DFT results

formula, system, theory, remark, ¹¹⁵In quadrupole coupling C_Q (eQV_zz/h) [MHz], η (EFG)
amorphous InGaZnO4 (a-InGaZnO4), "In atom (with a share of the trapped electrons; neighbours O at 2.13, 2.26, 2.32, 2.33 and 2.60 Å; nearest metal In at 2.93 Å; 2.01 Å from the defect) at an O vacancy holding one H (charge -1; as H on metal; the missing O was bonded to 2 In, 1 Ga and 1 Zn; nearest metals In at 1.6 Å, In at 2.0 Å, Zn at 2.2 Å, Ga at 3.3 Å and Ga at 3.4 Å)", LAK on r²SCAN geometries, "such values missed their lab check, which had only other elements; a learned potential made the glass; metals trap two of the electrons, and in HSE06 such forms are almost never as stable as charge +1", -286, 0.78